When the point defect Ga_Ir in L10 VIr (P4/mmm) (x_Ga = 6.25%) is calculated with BEEF-vdW, the average DOS within approximately ±0.4 eV of the Fermi level is 0.981 states/eV per atom.